DFT results

1. InGaSSe [Cm]: PET-OMAD-S+D3(BJ) (machine-learned potential) lowest zone-center optical phonon frequency (negative if imaginary) 42.30 cm^-1
2. SnSi2Ge3 [Imm2]: GGA-PBE lowest zone-center optical phonon frequency (negative if imaginary) 64.44 cm^-1
3. ordered Sc0.5In0.5N [C2/m]: DFT-LDA lowest zone-center optical phonon frequency (negative if imaginary) 115.5 cm^-1, relative permittivity ε_r (electronic contribution, averaged over directions) 9.072
4. Mg2HgZn2Te5 [R3m]: PET-OMat-S (machine-learned potential) lowest zone-center optical phonon frequency (negative if imaginary) 19.45 cm^-1
5. LuYOsAg [F-43m]: GGA-PBEsol lowest zone-center optical phonon frequency (negative if imaginary) 96.00 cm^-1
6. FeCo2Ni2 [I4/mmm]: MEAM (force field) lowest zone-center optical phonon frequency (negative if imaginary) 117.4 cm^-1
7. In2CTe [R3m]: PET-OMAD-S+D3(BJ) (machine-learned potential) lowest zone-center optical phonon frequency (negative if imaginary) 51.92 cm^-1
8. NiPtGeSi [Pmn21]: GGA-PBE lowest zone-center optical phonon frequency (negative if imaginary) 63.42 cm^-1
9. CoNiGeSi [Pmc21]: SevenNet-l3i5 (machine-learned potential) (remark: doubtful: it relaxed to a cell whose proportions differ from the given one's by over 8%) lowest zone-center optical phonon frequency (negative if imaginary) 126.6 cm^-1
10. V2CO [R-3m]: PET-OMat-S (machine-learned potential) lowest zone-center optical phonon frequency (negative if imaginary) 181.3 cm^-1
11. Cr2Te3 [R-3]: PET-OMat-S (machine-learned potential) lowest zone-center optical phonon frequency (negative if imaginary) 77.86 cm^-1
12. YScInN3 [I4mm]: GGA-PBE lowest zone-center optical phonon frequency (negative if imaginary) 85.97 cm^-1
13. NiCuIn [P3m1]: PET-OMat-S (machine-learned potential) lowest zone-center optical phonon frequency (negative if imaginary) 73.44 cm^-1
14. Ge2NBr [Pmn21]: rVV10 lowest zone-center optical phonon frequency (negative if imaginary) 61.53 cm^-1
15. BeGeAs2 [R3m]: DFT-LDA lowest zone-center optical phonon frequency (negative if imaginary) 71.68 cm^-1
16. Ga3AlAs2Bi2 [Cm]: GGA-PBE lowest zone-center optical phonon frequency (negative if imaginary) 31.93 cm^-1